Computed values

According to r²SCAN+rVV10, the (001) Hg3ZnTe4 surface (I-42m) has a surface formation energy of 0.3 J/m².
According to r2SCAN meta-GGA, the (211) Ni2MnGa surface (Fm-3m) has a surface formation energy of 1.9 J/m².
At the r2SCAN meta-GGA level, the (023) Ti4BN2 surface (Cmcm) shows a surface formation energy of 2.4 J/m².
According to r2SCAN meta-GGA, the (100) La3In5O12 surface (Ia-3d) (remark: may be polar) has a surface formation energy of 1.3 J/m².
At the r2SCAN meta-GGA level, the (001) CaTi3N surface (P4/mmm) shows a surface formation energy of 1.0 J/m².
According to r²SCAN+rVV10, the (107) surface of ZnGaPbSb3 (Imm2) has a surface formation energy of 0.6 J/m².
According to DFT (PBEsol), the (211) La4Sb3 surface (I-43d) has a surface formation energy of 0.9 J/m².
At the r²SCAN+rVV10 level, the (10-17) surface of Sb4Se3 (R-3m) shows a surface formation energy of 0.5 J/m².
At the r2SCAN meta-GGA level, the (310) PbY16Zn7S32 surface (P-43m) shows a surface formation energy of 0.7 J/m².
According to r2SCAN meta-GGA, the (31-2) surface of ScTi4N5 (C2/m) has a surface formation energy of 1.5 J/m².
According to r2SCAN meta-GGA, the (001) BiInTa2O8 surface (P-1) has a surface formation energy of 0.8 J/m².
According to r2SCAN meta-GGA, the (331) CoNiGa2 surface (Fm-3m) has a surface formation energy of 1.6 J/m².
At the RPBE level, the (31-40) RbMo3Te3 surface (P6_3/m) (remark: perhaps lowered by a distortion) shows a surface formation energy of 0.1 J/m².
According to r2SCAN meta-GGA, the (11-22) surface of Sc5Ir3 (P63/mcm) has a surface formation energy of 1.3 J/m².
According to DFT (PBEsol), the (110) Sc5Te2 surface (Cmcm) has a surface formation energy of 1.0 J/m².
At the r²SCAN+rVV10 level, the (110) ScTiO surface (P4/nmm) shows a surface formation energy of 1.6 J/m².